DFT results

formula, space group, system, method, remark, result
Pt7Ni2, "P-31m, #162", "(11-20) in-plane biaxial strain of +2.4%, no out-of-plane cell relaxation", hybrid DFT (HSE06), doubtful, strain-induced change in total energy 24.93 meV atom⁻¹; average in-plane stress (tensile positive) 10.78 GPa
InGaN2, "P-4m2, #115", "biaxial ε_∥ = +1%, (100) plane", PET-OMat-S (machine-learned potential), -, strain-induced change in total energy 2.541 meV atom⁻¹; average in-plane stress (tensile positive) 2.923 GPa
IrAsTe, "Pmn2_1, #31", "(100) in-plane biaxial strain of +2%, no out-of-plane cell relaxation", SevenNet-0 (machine-learned potential), -, strain-induced change in total energy 13.81 meV atom⁻¹; average in-plane stress (tensile positive) 4.969 GPa
TiPt5P, "P4/mmm, #123", sheared by +2.25% between the [110] and [001] axes, MACE-MPA-0 (machine-learned potential), -, strain-induced change in total energy 1.218 meV atom⁻¹; shear stress τ 1.125 GPa
Mg3ZnO4, "Cmmm, #65", "(001) in-plane biaxial strain of +3.6%, no out-of-plane cell relaxation", DFT (r2SCAN), -, strain-induced change in total energy 29.67 meV atom⁻¹; average in-plane stress (tensile positive) 13.36 GPa
Li2CdI4, P-42m, +1.2% biaxial strain in the (001) plane, r2SCAN+D3(BJ)-ATM, -, strain-induced change in total energy 0.347 meV atom⁻¹; average in-plane stress (tensile positive) 0.126 GPa
Ga2SeS, R3m, "+1% uniaxial strain along [1-100], other dimensions held", SevenNet-l3i5+D3(BJ) (machine-learned potential), -, strain-induced change in total energy 0.648 meV atom⁻¹; uniaxial stress (tension positive) 0.895 GPa
CdSbO2F, "P2_1/m, #11", "biaxial ε_∥ = +0.5%, (100) plane", SevenNet-l3i5+D3(BJ) (machine-learned potential), -, strain-induced change in total energy 0.293 meV atom⁻¹; average in-plane stress (tensile positive) 0.602 GPa
K2Li2SnTe4, Fmm2, +2.4% biaxial strain in the (001) plane, MACE-MPA-0+D3(BJ) (machine-learned potential), -, strain-induced change in total energy 4.752 meV atom⁻¹; average in-plane stress (tensile positive) 0.993 GPa
AlBP2, "R3m, #160", "uniaxial [0001] strain of +2%, laterally clamped", DFT (LDA), -, strain-induced change in total energy 5.343 meV atom⁻¹; uniaxial stress (tension positive) 5.531 GPa
BeZnSTe, "R3m, #160", +1.6% [0001] uniaxial strain, DFT (r2SCAN), -, strain-induced change in total energy 2.064 meV atom⁻¹; uniaxial stress (tension positive) 1.976 GPa
NbCoSi, "F-43m, #216", +3% [111] uniaxial strain, BEEF-vdW, -, strain-induced change in total energy 10.26 meV atom⁻¹; uniaxial stress (tension positive) 7.512 GPa
Ga4BAs5, "I-4m2, #119", -1% [100] uniaxial strain, CHGNet 0.3.0 (machine-learned potential), -, strain-induced change in total energy 0.293 meV atom⁻¹; uniaxial stress (tension positive) -0.465 GPa
GaAlN2, R3m, +1% uniaxial strain along [11-20], r2SCAN+D3(BJ), -, strain-induced change in total energy 1.006 meV atom⁻¹; uniaxial stress (tension positive) 3.052 GPa
Cs2Bi2O5, "P1, #1", -2.25% [100] uniaxial strain, DFT (PBEsol), -, strain-induced change in total energy 2.228 meV atom⁻¹; uniaxial stress (tension positive) -1.321 GPa
Nb5Mo, "Cmmm, #65", -3.6% [010] uniaxial strain, DFT (LDA), doubtful, strain-induced change in total energy 4.362 meV atom⁻¹